Calculated properties

## H-saturated Si0.5Ge0.5(100)-(2×1) with one H per dimerized surface atom, band of the rock of CH3 bonded to N (mixed with the antisymmetric deformation of CH3 bonded to N; the highest in wavenumber of 3 such; 3 modes per cell) at the reacting site after the step Si-H* + Hf(NMe2)4 → Si-Hf(NMe2)3* + HNMe2, 1.2 nm² cell
PBEsol results
remark: one random arrangement of the alloy; the product may have lower forms
intensity-weighted mean harmonic frequency: 1243 cm⁻¹

## amorphous InGaZnO4, O atom (neighbours Ga at 1.89 Å (which has 4 O), In at 2.05 Å (5 O), In at 2.22 Å (5 O); 1.94 Å from the defect) at an O vacancy holding one H (charge -1; as H on metal; the missing O was bonded to 2 In and 1 Ga; nearest metals Ga at 2.1 Å, Ga at 2.3 Å, In at 2.6 Å, In at 2.8 Å and In at 3.5 Å)
r²SCAN results
remark: such values missed their lab check; a learned potential made the glass; it may ionize in a larger cell; metals trap two of the electrons, and in HSE06 such forms are almost never as stable as charge +1
NQCC C_Q for ¹⁷O: 4.83 MHz
quadrupole asymmetry parameter η: 0.31

## amorphous SiO2 with an OH density of 4.1 per nm², holding the product of O-H* + MoOCl4 → O-MoOCl3* + HCl, reaction MoOCl3* + H2 → MoHCl3(OH)*, 1.45 nm² cell, gas at 10 Pa
transition-state theory on HSE06-D3(BJ)//r2SCAN+rVV10 results
remark: not checked against measurements; one patch of a glass that a learned potential made; the slab has a lower form; with estimated vibrations
log10 of the rate constant from the adsorbed state in s⁻¹ at 250 °C: -12.0

## reaction WBr5(g) → W(s) + 5/2 Br2(g)
rev-vdW-DF2 results
remark: this method missed its lab check, putting depositions too far uphill
electronic energy of reaction: 3.13 eV
Gibbs free energy change at 200 °C for gaseous reactants and products each at 1 bar: 2.22 eV
Gibbs free energy change at 300 °C for gaseous reactants and products each at 1 bar: 2.04 eV
Gibbs free energy change at 400 °C for gaseous reactants and products each at 1 bar: 1.87 eV

## NH/TiN(100) with mixed N/Ti termination
rev-vdW-DF2 results
q_ads (Bader): -0.84 e
work function change upon adsorption at one adsorbate per 1.07 nm²: 0.40 eV
harmonic ν_max of the adsorbate: 3468 cm⁻¹

## bare α-Al2O3(0001), Cl atom (bonded to B, and to Al of the surface; one of 2 alike) of intact adsorbed BCl3, coverage 0.73 per nm²
r2SCAN on r2SCAN+rVV10 geometries results
remark: at best metastable, as a reacted form is lower; a bond of the surface opens
Bader effective charge of chlorine in the ground state: -0.73 e
Bader charge of Cl with the core hole (hole charge included): 0.00 e
adsorbate Bader electron gain in the core-hole state (overstates charge transfer): 0.17
range of initial-state Cl 2p3/2 core-level shifts among like atoms (max − min): 0.12 eV

## monoclinic hafnia (space group #14), Sn dopant on a Hf site (Sn_Hf), charge -2
PBEsol results
smallest eigenvalue of the on-site force-constant matrix of Sn: 10.4 eV/Å²
intermediate principal on-site spring constant k_mid of tin: 12.7 eV/Å²
on-site force constant of Sn along the stiffest direction: 14.1 eV/Å²

## clean Si-Co-Si trilayer-terminated CoSi2(111), N atom (bonded to 2 C and Hf, and to Si of the surface; one of 3 alike) of intact adsorbed Hf(NEtMe)4, coverage 0.91 per nm²
r2SCAN on r2SCAN+rVV10 geometries results
Bader effective charge of nitrogen in the ground state: -1.49 e
Bader charge of N with the core hole (hole charge included): -1.32 e
adsorbate Bader electron gain in the core-hole state (overstates charge transfer): 0.54

## gaseous Ta(NEtMe), name: (ethylmethylamido)tantalum
CCSD(T)//ωB97X-D3(BJ) results
remark: not checked against measurements; not a one-electron transition, so may not be a spectrum's first strong band
VIE: 6.64 eV

## O-site F in amorphous In-Zn mixed oxide ([In]:[Zn] = 1:1), at an O site originally bonded to Zn at 1.93 Å, In at 2.11 Å, In at 2.13 Å, In at 2.62 Å
HSE06 results
remark: a learned potential made the glass; not checked against measurements; one site in one model
transition level ε(1−/1+) measured down from the CBM: -1.45 eV

## gas-phase formation of BBr2N(CH3)2 and SiH3Br from BBr3 and SiH3N(CH3)2 via ligand exchange
ωB97X-D3(BJ) results
reaction entropy ΔS_r (298 K, 1 bar): -11.9 J/(mol K)
ΔZPE_rxn: 4.7 kJ/mol

## tetragonal rutile tin dioxide, Fe in an interstitial position (Fe_i)
r²SCAN results
remark: a lower state may be missing
number of unpaired electrons (q = +4): 2
number of unpaired electrons (q = +3): 5
number of unpaired electrons (q = +2): 4
local magnetic moment on the Fe atom in charge state +4, within its PAW sphere: 1.81 μB
local magnetic moment on the Fe atom in charge state +3, within its PAW sphere: 4.06 μB
local magnetic moment on the Fe atom in charge state +2, within its PAW sphere: 3.55 μB